[B3LYP-D4/C-PCM with 12 explicit outer waters] aqueous [WO(C2H4NO2)(OH)2(H2O)], octahedral, doublet, ligand bound by 1 amine N and 1 carboxyl O; ligand, in any protonation state: glycinate: ⟨r(W–O_carboxyl)⟩ = 2.083 Å, average W–N(amino) bond distance = 2.380 Å, average tungsten–oxo bond length = 1.731 Å, mean bond length ⟨W–OH⟩ = 1.962 Å, W–water bond distance (avg.) = 2.150 Å, n_HB donated to outer-shell waters = 5